Simulation summary

1. SrCu2P4 [I4/mmm]: r²SCAN average volume per atom 18.4 Å³ per atom
2. K$_{3}$EuV$_{2}$O$_{8}$ [#11]: r²SCAN mean net atomic charge of K from Bader analysis 0.86 e, mean net atomic charge of Eu from Bader analysis 2.17 e, mean net atomic charge of V from Bader analysis 2.22 e, mean net atomic charge of O from Bader analysis -1.15 e
3. BeAlH$_{5}$ [#15]: r²SCAN first-neighbor distance r(Be–H) 1.42 Å, first-neighbor distance r(Al–H) 1.69 Å
4. Gd3CCl3 [I4132]: r²SCAN first-neighbor distance r(Gd–C) 2.51 Å, first-neighbor distance r(Gd–Cl) 2.80 Å
5. Rb$_{2}$KGaBr$_{4}$ [#10]: r2SCAN+rVV10 shifted to the HSE06 gap photon energy at which the direct absorption coefficient reaches 1 μm⁻¹ 4.34 eV, theoretical excess of the optical onset over the energy gap 0.15 eV, photon energy at which the direct absorption coefficient reaches 10 μm⁻¹ 4.82 eV, coefficient of direct absorption for 589 nm light 0.00 per μm, theoretical maximum power conversion efficiency of a 0.5 μm thick solar cell from direct absorption 0.0 %
6. Co$_{5}$Ga$_{2}$As [#55]: r²SCAN first-neighbor distance r(Co–As) 2.31 Å, first-neighbor distance r(Co–Ga) 2.40 Å
7. Na$_{3}$MnCr$_{3}$O$_{8}$ [#166]: r2SCAN+U spacing between the uppermost valence band and the next one of like spin 0.05 eV
8. K6CaCl8 [Fm-3m]: r2SCAN+rVV10 K 3p electron count per atom (filled states) 6.0, normalized first moment of the occupied K 3p projected density of states about the VBM -10.77 eV, Cl 3p electron count per atom (filled states) 5.8, normalized first moment of the occupied Cl 3p projected density of states about the VBM -0.51 eV
9. Ag2PdCl4 [Cmce]: GW (G₀W₀@r2SCAN) theoretical band gap E$_{g}$ 2.69 eV
10. KCu$_{2}$TcBr$_{8}$ [#2]: HSE theoretical band gap E$_{g}$ 0.88 eV
11. Sn$_{4}$SiAs$_{6}$ [#9]: r2SCAN+rVV10 first-neighbor distance r(Si–As) 2.32 Å, first-neighbor distance r(Sn–As) 2.63 Å
12. CeAc$_{3}$N$_{4}$ [#31]: r²SCAN Ce 5d electron count per atom (filled states) 1.5, occupied Ce 5d band center relative to the Fermi level -2.80 eV, Ce 4f electron count per atom (filled states) 1.1, occupied Ce 4f band center relative to the Fermi level -0.60 eV, Ac 6d electron count per atom (filled states) 1.3, occupied Ac 6d band center relative to the Fermi level -2.72 eV